First-principles data

- (Gd0.25Y0.75)2WO6 [P212121, no. 19], randomly substituted solid solution: DFT (r2SCAN) alloy formation energy relative to the end members 0.6 meV per atom, net spin magnetic moment per atom 0.00 μB per atom